Calculations on a Fe interstitial in sapphire (Al$_2$O$_3$) (charge -1, spin 1/2, about C1 symmetry, nucleus: O with 4 Al at 1.87 to 1.98 Å, 2.53 Å from the atom with the most spin) with PBEsol on HSE06 geometries (remark: this charge is never the stable one) yield an isotropic hyperfine parameter a for ¹⁷O of -21.7 MHz, an anisotropic part b of the ¹⁷O hyperfine interaction (A∥ = a$_{iso}$ + 2b) of -2.75 MHz, a ¹⁷O C$_Q$ of 2.33 MHz and a net spin within the atom's Voronoi cell of 0.020 electrons. Calculations on the B-C pair (B$_{\mathrm{Si}}$–C$_{\mathrm{O}}$) in low quartz (SiO$_2$) (charge -1, spin 1, about C1 symmetry, nucleus: O with 1 B at 1.47 Å and 1 Si at 1.57 Å, 2.5 Å from the atom with the most spin) with DD-PBE0 on HSE06 geometries yield an isotropic hyperfine parameter a for ¹⁷O of -10.2 MHz, an anisotropic part b of the ¹⁷O hyperfine interaction (A∥ = a$_{iso}$ + 2b) of -1.91 MHz, a ¹⁷O C$_Q$ of -6.06 MHz and a net spin within the atom's Voronoi cell of 0.026 electrons. With HSE06, we obtain for a substitutional As impurity at the Hf site in monoclinic HfO$_2$ (charge -2, spin 1/2, about C1 symmetry, nucleus: O with 3 Hf at 2.04 to 2.14 Å, 3.31 Å from the atom with the most spin) (remark: this charge is never the stable one) an isotropic hyperfine parameter a for ¹⁷O of -13.2 MHz, an anisotropic part b of the ¹⁷O hyperfine interaction (A∥ = a$_{iso}$ + 2b) of -2.99 MHz, a ¹⁷O C$_Q$ of 0.93 MHz, a η$_Q$ of 0.81, a net spin within the atom's Voronoi cell of 0.036 electrons and a PAW-sphere s spin population of the atom of 0.002 electrons. Calculations on a substitutional Cu impurity at the Ga site in monoclinic Ga$_2$O$_3$ (charge +1, spin 3/2, on the Ga site with 6 O at a mean 2.00 Å, about Cs symmetry, nucleus: O with 3 Ga at 1.88 to 2.10 Å and 1 Cu at 1.94 Å, 1.94 Å from the atom with the most spin) with HSE06 yield an isotropic hyperfine parameter a for ¹⁷O of -19.7 MHz, an anisotropic part b of the ¹⁷O hyperfine interaction (A∥ = a$_{iso}$ + 2b) of -11.8 MHz, a ¹⁷O C$_Q$ of 2.91 MHz, a η$_Q$ of 0.79, a net spin within the atom's Voronoi cell of 0.199 electrons and a PAW-sphere s spin population of the atom of 0.008 electrons. With r2SCAN on HSE06 geometries, we obtain for a substitutional La impurity at the Zr site in monoclinic ZrO$_2$ (charge +2, spin 3/2, about C1 symmetry, nucleus: O with 3 Zr at 2.14 to 2.20 Å, 1 La at 2.38 Å and 1 O at 2.39 Å, 2.39 Å from the atom with the most spin) (remark: a lower, rearranged state exists; in a test radical the isotropic part was over 25% off the all-electron value) an isotropic hyperfine parameter a for ¹⁷O of -3.46 MHz and an anisotropic part b of the ¹⁷O hyperfine interaction (A∥ = a$_{iso}$ + 2b) of -4.24 MHz. With HSE06, we obtain for La on Zr's site in HfZrO4 (space group Pc) (polar orthorhombic phase, Hf and Zr in alternate (001) planes, charge +2, spin 3/2, about C1 symmetry, nucleus: O with 2 Hf at 2.08 to 2.09 Å, 1 O at 2.29 Å and 1 La at 2.43 Å, 4.4 Å from the atom with the most spin) (remark: a lower, rearranged state exists; the ground state is unsure; the defect's images may have set the spin's place) an isotropic hyperfine parameter a for ¹⁷O of -17.9 MHz, an anisotropic part b of the ¹⁷O hyperfine interaction (A∥ = a$_{iso}$ + 2b) of -19.9 MHz, a ¹⁷O C$_Q$ of -5.84 MHz, a η$_Q$ of 0.26, a net spin within the atom's Voronoi cell of 0.371 electrons and a PAW-sphere s spin population of the atom of 0.009 electrons. Calculations on a substitutional Re impurity at the Ga site in InGaZnO$_4$ (space group P2/m, no. 10) (Ga and Zn ordered in rows, charge +3, spin 1/2, about Cs symmetry, nucleus: O with 1 Re at 1.87 Å and 3 In at 2.34 to 2.38 Å, 1.87 Å from the atom with the most spin) with HSE06 yield an isotropic hyperfine parameter a for ¹⁷O of -4.87 MHz, an anisotropic part b of the ¹⁷O hyperfine interaction (A∥ = a$_{iso}$ + 2b) of -15.6 MHz, a ¹⁷O C$_Q$ of 2.62 MHz, a η$_Q$ of 0.36, a net spin within the atom's Voronoi cell of 0.082 electrons and a PAW-sphere s spin population of the atom of 0.001 electrons. With DD-PBE0 on HSE06 geometries, we obtain for a vacancy of O next to a vacancy of O in α-quartz GeO2 (space group P3121) (charge +1, spin 1/2, about C1 symmetry, nucleus: O with 2 Ge at 1.73 to 1.78 Å, 1.78 Å from the atom with the most spin, the lower in isotropic coupling's size of 2 such) (remark: this charge is never the stable one) an isotropic hyperfine parameter a for ¹⁷O of -1.06 MHz, an anisotropic part b of the ¹⁷O hyperfine interaction (A∥ = a$_{iso}$ + 2b) of -15.0 MHz, a ¹⁷O C$_Q$ of -7.29 MHz and a net spin within the atom's Voronoi cell of 0.080 electrons.